DFT results

formula & symmetry & functional & average Ce-site bond length (9 nearest neighbors) [Å] \\
\hline
CeBrCl$_{2}$ & Pm & PBEsol & 2.947 \\